Simulation summary

## Ba5Ca [P-62m]
OFR2 results
average DOS within approximately ±0.2 eV of the Fermi level: 1.619 states/eV per atom

## intermetallic Ti5Co3Al2 [#123]
r²SCAN results
remark: doubtful: two programs disagree under PBEsol
average DOS within approximately ±0.2 eV of the Fermi level: 0.681 states/eV per atom

## Sc2InS, (11-20) film, about 9 Å thick (on the ordered crystal's own axes)
HSEsol results
average DOS within approximately ±0.2 eV of the Fermi level: 0.505 states/eV per atom

## Hf3TaSe8 [P2/m], sheet, 1 layer
r²SCAN+D3(BJ) results
average DOS within approximately ±0.2 eV of the Fermi level: 0.294 states/eV per atom

## intermetallic CaScZnGa [#216]
v2-sregTM results
average DOS within approximately ±0.2 eV of the Fermi level: 0.506 states/eV per atom
Fermi velocity averaged over the Fermi surface: 4.428 10⁵ m/s

## nickel selenide (NiSe), thin (110)-oriented layer, about 9 Å thick, with S for the outermost Se
HSE06 results
average DOS within approximately ±0.2 eV of the Fermi level: 0.601 states/eV per atom

## Mg4AuZn3 [R-3m], (10-10) surface, 4.0 Å film
BEEF-vdW results
remark: doubtful
average DOS within approximately ±0.2 eV of the Fermi level: 0.419 states/eV per atom

## Sr2Ir, (110) film, about 8 Å thick, with Rh for the outermost Ir
mBEEF results
average DOS within approximately ±0.2 eV of the Fermi level: 0.789 states/eV per atom

## intermetallic CaCu2Zn2(100) [#139], 4.1 Å film
PBEsol results
average DOS within approximately ±0.2 eV of the Fermi level: 0.425 states/eV per atom

## intermetallic Sr8Ag(101) [#139], 8.4 Å film
HSE06 results
remark: doubtful
average DOS within approximately ±0.2 eV of the Fermi level: 0.971 states/eV per atom

## tungsten platinum germanide (WPt2Ge3) [#26], (110) surface plane, 10.1 Å film
PBEsol results
average DOS within approximately ±0.2 eV of the Fermi level: 0.404 states/eV per atom

## yttrium bismuth sulfide (Y3Bi2S) [#164], (11-20) surface plane, 8.4 Å film
r²SCAN+SOC results
average DOS within approximately ±0.2 eV of the Fermi level: 0.373 states/eV per atom

## Sc4RhCu2Ga [R-3m], (10-10) surface, 6.6 Å film
SG4 results
average DOS within approximately ±0.2 eV of the Fermi level: 0.704 states/eV per atom

## intermetallic LaAu2GaSn(100) [#129], 6.8 Å film
optB88-vdW results
average DOS within approximately ±0.2 eV of the Fermi level: 0.684 states/eV per atom

## intermetallic Ti2Ni3Cu3(10-10) [#155], 9.8 Å film
HISS results
average DOS within approximately ±0.2 eV of the Fermi level: 0.362 states/eV per atom

## Sc5GeTe5(100) [#12], 12.1 Å film
r²SCAN+SOC results
average DOS within approximately ±0.2 eV of the Fermi level: 0.394 states/eV per atom